Crystal	Case	Theory	Remark	Result
amorphous HfO2 surface with an OH density of 6.7 nm⁻²	reaction [C11H19O2]* + HfCp(NMe2)3 → NMe2* + [C11H19O2]Hf(C5H5)(NMe2)2* (HfCp(NMe2)3 = (cyclopentadienyl)tris(dimethylamido)hafnium) at a full inhibitor layer of 2,2,6,6-tetramethyl-3,5-heptanedione (enol) (bound by Hthd + OH* → C11H19O2* + H2O; 1.7 per nm²), surface cell area 1.19 nm², p = 10 Pa	transition-state theory on r²SCAN+rVV10	not checked against measurements; from a constrained structure, not a true saddle; one patch of a glass that a learned potential made; with estimated vibrations	log10 of the attempt frequency for reaction from the adsorbed state in s⁻¹ at 250 °C 8.1; log10(k/s⁻¹) from the adsorbed state at 250 °C -35.2
amorphous Al2O3 with 7.2 OH per nm²	reaction Mo(CO)6 → Mo(CO)5* + CO at a full inhibitor layer of acetic acid (bound by AcOH + OH* → C2H3O2* + H2O; 5.4 per nm²), 1.11 nm² cell, gas at 10 Pa	transition-state theory on r²SCAN+rVV10	not checked against measurements; a surface atom is drawn up, over an unknown barrier; an unconfirmed saddle; one patch of a glass that a learned potential made; the reference layer relaxed to a lower form; the slab has a lower form; with estimated vibrations	log10 of the attempt frequency for reaction from the adsorbed state in s⁻¹ at 250 °C 13.0; log10(k/s⁻¹) from the adsorbed state at 250 °C -12.0
clean W(110) surface	reaction Ru(PhEt)(Et-chd) → Ru(PhEt)* + Et-chd* (Ru(PhEt)(Et-chd) = (1-ethyl-1,4-cyclohexadiene)(ethylbenzene)ruthenium), surface cell area 1.13 nm², p = 10 Pa	transition-state theory on r²SCAN+rVV10	this method missed its lab check on sticking probabilities; crowded by its periodic images; from a constrained structure, not a true saddle; the adsorbed molecule has a nearly broken bond; with estimated vibrations	log10 of the attempt frequency for reaction from the adsorbed state in s⁻¹ at 250 °C 13.9; log10(k/s⁻¹) from the adsorbed state at 250 °C 5.9
bare TiN(100)	reaction MoOF4 → MoOF3* + F* at a full inhibitor layer of acetic acid (bound by AcOH → C2H3O2* + ½ H2; 5.6 per nm²), 1.78 nm² cell, gas at 10 Pa	transition-state theory on r²SCAN+rVV10	not checked against measurements; each molecule is taken to wait as the bound ion; from a constrained structure, not a true saddle; its electronic state is in doubt; the adsorbed precursor is ionized, so this holds only at about one per cell; the inhibitors move aside, over an unknown barrier; with estimated vibrations	log10 of the attempt frequency for reaction from the adsorbed state in s⁻¹ at 400 °C 10.8; log10(k/s⁻¹) from the adsorbed state at 400 °C 4.2
bare C54-TiSi2(001)	reaction MoO2Cl2 → MoO2Cl* + Cl* at a full inhibitor layer of ethanol (bound by EtOH → C2H5O* + H*; 5.1 per nm²), 1.57 nm² cell, gas at 10 Pa	transition-state theory on r²SCAN+rVV10	not checked against measurements; from a constrained structure, not a true saddle; the slab has a lower form; the top may be a constrained point on the way into the layer; with estimated vibrations	log10 of the attempt frequency for reaction from the adsorbed state in s⁻¹ at 400 °C 12.2; log10(k/s⁻¹) from the adsorbed state at 400 °C 9.5
non-crystalline RuO2 skin on Ru(0001) carrying 3.8 OH groups per nm² (native oxide of ruthenium, modelled)	reaction [C2H3O2]* + HfCl4 → Cl* + [C2H3O2]HfCl3* at a full inhibitor layer of acetic acid (bound by AcOH + OH* → C2H3O2* + H2O; 3.8 per nm²), less one molecule per cell,, surface cell area 1.57 nm², p = 10 Pa	transition-state theory on r²SCAN+rVV10	not checked against measurements; one patch of a glass that a learned potential made; the reference layer relaxed to a lower form; with estimated vibrations	log10 of the attempt frequency for reaction from the adsorbed state in s⁻¹ at 250 °C 13.1; log10(k/s⁻¹) from the adsorbed state at 250 °C 7.3
amorphous MoO3 with 4.1 × 10¹⁴ OH/cm² (model of Mo native oxide)	reaction [C2H3O2]* + Ru(tmm)(CO)3 → [C2H3O2]Ru(tmm)(CO)2* + CO (Ru(tmm)(CO)3 = tricarbonyl(trimethylenemethane)ruthenium) at a full inhibitor layer of acetic acid (bound by AcOH + OH* → C2H3O2* + H2O; 4.1 per nm²), surface cell area 1.46 nm², p = 10 Pa	transition-state theory on r²SCAN+rVV10	not checked against measurements; a structure isn't fully relaxed; from a constrained structure, not a true saddle; one patch of a glass that a learned potential made; the reference layer relaxed to a lower form; with estimated vibrations	log10 of the attempt frequency for reaction from the adsorbed state in s⁻¹ at 250 °C 13.2; log10(k/s⁻¹) from the adsorbed state at 250 °C -4.0
amorphous SiO2 surface with an OH density of 4.1 nm⁻²	reaction O-H* + WCl5 → O-WCl4* + HCl at a full inhibitor layer of acetic acid (bound by AcOH + OH* → C2H3O2* + H2O; 3.4 per nm²), surface cell area 1.45 nm², p = 10 Pa	transition-state theory on r²SCAN+rVV10	not checked against measurements; one patch of a glass that a learned potential made; the slab has a lower form; with estimated vibrations	log10 of the attempt frequency for reaction from the adsorbed state in s⁻¹ at 400 °C 13.2; log10(k/s⁻¹) from the adsorbed state at 400 °C -6.6
clean Ru(0001) surface	reaction RuCpEt(CO)2 → Ru(C5H5)Et(CO)* + CO* (RuCpEt(CO)2 = dicarbonyl(cyclopentadienyl)(ethyl)ruthenium) at a full inhibitor layer of acetylacetone (enol) (bound by Hacac → C5H7O2* + ½ H2; 2.5 per nm²), less one molecule per cell,, surface cell area 1.57 nm², p = 10 Pa	transition-state theory on r²SCAN+rVV10	not checked against measurements; from a constrained structure, not a true saddle; the top may be a constrained point on the way into the layer; with estimated vibrations	log10 of the attempt frequency for reaction from the adsorbed state in s⁻¹ at 250 °C 11.4; log10(k/s⁻¹) from the adsorbed state at 250 °C 7.8
amorphous Ta2O5 with 4.7 OH per nm²	reaction O-H* + MoO2Cl2 → O-MoOCl2(OH)* at a full inhibitor layer of butylphosphonic acid (bound by BuPO3H2 + OH* → PC4H10O3* + H2O; 4.7 per nm²), less one molecule per cell,, 1.27 nm² cell, gas at 10 Pa	transition-state theory on r²SCAN+rVV10	not checked against measurements; a surface atom is drawn up, over an unknown barrier; an unconfirmed saddle; one patch of a glass that a learned potential made; the reference layer relaxed to a lower form; the slab has a lower form; with estimated vibrations	log10 of the attempt frequency for reaction from the adsorbed state in s⁻¹ at 400 °C 12.3; log10(k/s⁻¹) from the adsorbed state at 400 °C -4.3
monoclinic ZrO2(-111), hydroxylated (4.5 bridging OH per nm²)	reaction butanal → C4H7O* + H* (as an enolate), surface cell area 1.33 nm², p = 10 Pa	transition-state theory on r²SCAN+rVV10	this method missed its lab check on sticking probabilities; includes a rearrangement of the surface; with estimated vibrations	log10 of the attempt frequency for reaction from the adsorbed state in s⁻¹ at 250 °C 11.8; log10(k/s⁻¹) from the adsorbed state at 250 °C 7.1
clean Mo(110) surface	reaction MoCp2H2 → MoH(C5H5)2* + H* (MoCp2H2 = bis(cyclopentadienyl)dihydridomolybdenum) at a full inhibitor layer of butanethiol (bound by BuSH → C4H9S* + ½ H2; 5.9 per nm²), less one molecule per cell,, surface cell area 1.54 nm², p = 10 Pa	transition-state theory on r²SCAN+rVV10	not checked against measurements; from a constrained structure, not a true saddle; the inhibitors move aside, over an unknown barrier; the top may be a constrained point on the way into the layer; with estimated vibrations	log10 of the attempt frequency for reaction from the adsorbed state in s⁻¹ at 250 °C 12.1; log10(k/s⁻¹) from the adsorbed state at 250 °C 0.6
bare Cu(111)	reaction [C4H9S]* + HfCl4 → Cl* + [C4H9S]HfCl3 at a full inhibitor layer of butanethiol (bound by BuSH → C4H9S* + ½ H2; 6.1 per nm²), 1.48 nm² cell, gas at 10 Pa	transition-state theory on r²SCAN+rVV10	not checked against measurements; from a constrained structure, not a true saddle; with estimated vibrations	log10 of the attempt frequency for reaction from the adsorbed state in s⁻¹ at 250 °C 12.7; log10(k/s⁻¹) from the adsorbed state at 250 °C -21.7
(2×1)-reconstructed Si0.5Ge0.5(100) with each dimer atom capped by one H	reaction Ge-H* + Si2H6 → Ge-SiH2(SiH3)* + H2, surface cell area 1.22 nm², p = 10 Pa	transition-state theory on r²SCAN+rVV10	this method missed its lab check on sticking probabilities; one random arrangement of the alloy	log10 of the attempt frequency for reaction from the adsorbed state in s⁻¹ at 250 °C 12.1; log10(k/s⁻¹) from the adsorbed state at 250 °C -6.9
Cu2O(100) with 5.6 bridging OH per nm² (a model of copper's native oxide)	reaction Ru(tmm)(CO)3 → Ru(tmm)(CO)2* + CO (Ru(tmm)(CO)3 = tricarbonyl(trimethylenemethane)ruthenium) at a full inhibitor layer of acetylacetone (enol) (bound by Hacac + OH* → C5H7O2* + H2O; 2.8 per nm²), 1.43 nm² cell, gas at 10 Pa	transition-state theory on r²SCAN+rVV10	not checked against measurements; a higher saddle may lie on the way; from a constrained structure, not a true saddle; the constraint may raise the top; with estimated vibrations	log10 of the attempt frequency for reaction from the adsorbed state in s⁻¹ at 250 °C 12.4; log10(k/s⁻¹) from the adsorbed state at 250 °C -15.5
Si(110), with one H on each top Si atom	reaction Si-H* + MoO2Cl2 → Si-Cl* + MoHO2Cl, 1.25 nm² cell, gas at 10 Pa	transition-state theory on r²SCAN+rVV10	this method missed its lab check on sticking probabilities; with estimated vibrations	log10 of the attempt frequency for reaction from the adsorbed state in s⁻¹ at 250 °C 11.8; log10(k/s⁻¹) from the adsorbed state at 250 °C -1.0
β-Si3N4(0001) with surface group densities of 6.0 nm⁻² (OH) and 6.0 nm⁻² (NH)	reaction O-H* + Hf(MeCp)2Me2 → O-Hf(MeCp)Me2* + MeCpH (Hf(MeCp)2Me2 = dimethylbis(methylcyclopentadienyl)hafnium), surface cell area 1.50 nm², p = 10 Pa	transition-state theory on r²SCAN+rVV10	this method missed its lab check on sticking probabilities; a lower path may exist; the slab has a lower form; with estimated vibrations	log10 of the attempt frequency for reaction from the adsorbed state in s⁻¹ at 250 °C 12.4; log10(k/s⁻¹) from the adsorbed state at 250 °C -3.9
wurtzite CoO(0001) with 5.7 bridging OH per nm² (a model of cobalt's native oxide)	reaction BuSH → SBu* + H* (by S-H scission; BuSH = butanethiol), 1.40 nm² cell, gas at 10 Pa	transition-state theory on r²SCAN+rVV10	this method missed its lab check on sticking probabilities; a lower path may exist; an unconfirmed saddle; includes a rearrangement of the surface; with estimated vibrations	log10 of the attempt frequency for reaction from the adsorbed state in s⁻¹ at 250 °C 12.5; log10(k/s⁻¹) from the adsorbed state at 250 °C 10.5
amorphous InGaZnO4 surface with an OH density of 6.9 nm⁻²	reaction HfCl4 → HfCl3* + Cl* at a full inhibitor layer of butanethiol (bound by BuSH + OH* → C4H9S* + H2O; 5.2 per nm²), surface cell area 1.16 nm², p = 10 Pa	transition-state theory on r²SCAN+rVV10	not checked against measurements; a surface atom is drawn up, over an unknown barrier; from a constrained structure, not a true saddle; one patch of a glass that a learned potential made; the slab has a lower form; the top may be a constrained point on the way into the layer; with estimated vibrations	log10 of the attempt frequency for reaction from the adsorbed state in s⁻¹ at 250 °C 13.5; log10(k/s⁻¹) from the adsorbed state at 250 °C 2.9
amorphous TiO2 with 4.1 OH per nm²	reaction O-[C5H13O2Si]* + HfCl4 → O-HfCl3* + [C5H13O2Si]Cl* at a full inhibitor layer of trimethoxy(propyl)silane (bound by Si(nPr)(OMe)3 + H* → SiC5H13O2* + CH4O; 2.0 per nm²), less one molecule per cell,, 1.46 nm² cell, gas at 10 Pa	transition-state theory on r²SCAN+rVV10	not checked against measurements; one patch of a glass that a learned potential made; with estimated vibrations	log10 of the attempt frequency for reaction from the adsorbed state in s⁻¹ at 250 °C 13.1; log10(k/s⁻¹) from the adsorbed state at 250 °C -1.4